formula  case  method  remark  absolute IR intensity A per cell (E-field perpendicular to the surface) [km/mol]
hydroxylated ($\bar{1}$11) face of monoclinic-phase HfO$_{2}$ with singly coordinated OH at 2.3 nm⁻² and bridging OH at 2.3 nm⁻²  band of the umbrella of CH3 bonded to Al and Hf (one mode per cell) at the reacting site after the step O-H* + AlMe3 → O-AlMe2* + CH4, lateral cell size 1.3 nm²  r2SCAN+rVV10  not checked against measurements; the product may have lower forms  2.2
SiO$_{2}$(101) (α-cristobalite, 4.9 single silanols/nm²)  band of the Si-O stretch of OH bonded to Si (mixed with the bend of OH bonded to Si; motion of the slab's own bonds; the lower in wavenumber of 2 such; 2 modes per cell) at the reacting site after the step O-H* + MoOCl4 → O-MoOCl3* + HCl, lateral cell size 1.6 nm²  r2SCAN+rVV10  not checked against measurements; the product may have lower forms; less sure, as it couples to atoms that were held  16
Si(111) slab with a single H atom adsorbed on every top-layer atom  band of the C-H stretch of CH2 bonded to C and N (the higher in wavenumber of 2 such; 3 modes per cell) at the reacting site after the step Si-H* + Hf(NEtMe)4 → Si-Hf(NEtMe)3* + HNEtMe, lateral cell size 1.2 nm²  DFT (PBEsol)  not checked against measurements; the product may have lower forms  2.8
bare Mo(110)  band of the skeletal bend at CH bonded to two C and two Mo (mixed with the skeletal bend at C bonded to two C and two Mo; the higher in wavenumber of 2 such; one mode per cell) at the reacting site after the step C5H5* → C5H4* + H* (earlier: Cp is adsorbed alone), 1.1 nm² cell  r2SCAN+rVV10  not checked against measurements; the product may have lower forms  0.3
bare Ir(111)  band of the umbrella of CH3 bonded to Pt (the lower in wavenumber of 2 such; 2 modes per cell) at the reacting site after the step Pt(MeCp)Me3 → C9H15Pt* + H* (Pt(MeCp)Me3 dissociates at a C-H bond of the ring's methyl), 1.0 nm² cell  DFT (PBEsol)  not checked against measurements; the product may have lower forms  0.1
amorphous InGaZnO4 with 6.9 OH per nm²  band of the O-C stretch of CH bonded to two C and O (mixed with the C-C stretch of CH3 bonded to C; one mode per cell) at the reacting site after the step O-AlMe(OiPr)* + H2O → O-Al(OH)(OiPr)* + CH4 (earlier: AlMe2(OiPr) monomer binds at O-H and loses Me as CH4), 1.2 nm² cell  DFT (PBEsol)  not checked against measurements; one small patch, and a learned potential made the glass; the product may have lower forms  22
bare Ru(0001)  band of the up-and-down vibration of H bonded to three Ru (mixed with the in-plane vibration of H bonded to three Ru; 3 modes per cell) at the reacting site before the step SiH2* → SiH* + H* (earlier: SiH4 dissociates at its bond to H, then the fragment gives H to the face), 1.0 nm² cell  rev-vdW-DF2  not checked against measurements; one H had left the Si atom beforehand, which the equation doesn't show  0.0
β-Si3N4(10-10) with 4.5 NH2 and 4.5 NH per nm²  band of the symmetric N-H stretch of hydrogen-bonded NH2 bonded to Si (2 modes per cell) at the reacting site before the step N-H* + SiMe3(NMe2) → N-SiMe3* + HNMe2, 1.3 nm² cell  HSE06-D3(BJ)  not checked against measurements  7.4
Ge(111) slab with a single H atom adsorbed on every top-layer atom  band of the antisymmetric Mo-O stretch of O bonded to Mo (one mode per cell) at the reacting site after the step Ge-H* + MoO2Cl2 → Ge-MoO2Cl* + HCl, lateral cell size 1.2 nm²  r2SCAN+rVV10  not checked against measurements; the product may have lower forms  0.0
otherwise clean Si0.75Ge0.25(001)-2×1  band of the bend of SiH bonded to three Si (2 modes per cell) at the reacting site before the step Cl* + H* → HCl(g) (at the two atoms of one dimer (Si-Cl and Si-H)), lateral cell size 2.4 nm²  rev-vdW-DF2  not checked against measurements  0.6